DFT results

Ge<sub>2</sub>AlTaO<sub>6</sub> (Pmm2, orthorhombic); DFT (PBEsol) (remark: doubtful); hole mass (harmonic mean over directions) 0.691 m_e
Cs<sub>6</sub>OTe<sub>2</sub> (Fm-3m, cubic); DFT (LDA); hole mass (harmonic mean over directions) 0.464 m_e
ordered Hg<sub>0.25</sub>Mg<sub>0.75</sub>Te<sub>0.5</sub>Se<sub>0.5</sub> (Cmm2, orthorhombic); DFT (LDA); hole mass (harmonic mean over directions) 0.262 m_e
TaAg<sub>3</sub>SSe<sub>3</sub> (R3m, rhombohedral); r²SCAN+D3(BJ)-ATM+SOC; hole mass (harmonic mean over directions) 0.647 m_e
MgCaS<sub>2</sub> (Cmcm, orthorhombic); TM (remark: doubtful); hole mass (harmonic mean over directions) 0.546 m_e
Sn<sub>2</sub>Pb<sub>3</sub>Se<sub>4</sub>Te (R3m, rhombohedral); LAK; hole mass (harmonic mean over directions) 0.126 m_e
Ag<sub>3</sub>CuRb<sub>2</sub>Fr<sub>2</sub>Te<sub>4</sub> (Cm, monoclinic); r²SCAN+rVV10; hole mass (harmonic mean over directions) 0.181 m_e; energy of mixing from FrRbAg2Te2 and FrRbCu2Te2 in the P-3m1 structure 10.42 meV/atom
CuNa<sub>2</sub>CsO<sub>2</sub> (I4/mmm, tetragonal); DFT (PBEsol) (remark: doubtful); hole mass (harmonic mean over directions) 2.741 m_e
InAl4P2Sb3 (Cm); DFT (PBEsol); hole mass (harmonic mean over directions) 0.330 m_e; shear modulus (Hill average) 31.58 GPa; Young's modulus (Hill average) 80.82 GPa; highest zone-centre vibration of the computed cell 404.5 cm⁻¹; Poisson's ratio (Hill average) 0.280; Vickers hardness (empirical estimate) 4.768 GPa
ordered Mo<sub>0.25</sub>W<sub>0.75</sub>O<sub>3</sub> (Pm, monoclinic); HISS (remark: doubtful); hole mass (harmonic mean over directions) 1.352 m_e
Li<sub>5</sub>PS (P4/mmm, tetragonal); DFT (r2SCAN); hole mass (harmonic mean over directions) 0.455 m_e
La<sub>2</sub>Ba<sub>2</sub>O<sub>2</sub>S<sub>3</sub> (C2/m, monoclinic); vdW-DF (remark: doubtful); hole mass (harmonic mean over directions) 3.005 m_e
ordered Cd<sub>0.4</sub>Hg<sub>0.4</sub>Zn<sub>0.2</sub>S (I-4m2, tetragonal); DFT (r2SCAN); hole mass (harmonic mean over directions) 0.253 m_e
SnBa<sub>2</sub>OS<sub>3</sub> (Immm, orthorhombic); DFT (r2SCAN) (remark: doubtful); hole mass (harmonic mean over directions) 0.748 m_e
AuBS<sub>2</sub> (I-42d, tetragonal); DFT (PBEsol); hole mass (harmonic mean over directions) 0.594 m_e
Rb2NaInI2Cl2 (P2/m); r²SCAN+SOC (remark: doubtful); hole mass (harmonic mean over directions) 1.685 m_e